Calculated properties

Li2InAlSeS3 [P1] by r2SCAN => computed band gap 3.22 eV
Cu4SSeTe2 [P3m1], +2% biaxial strain in the (10-10) plane by HSE06 => computed band gap 0.00 eV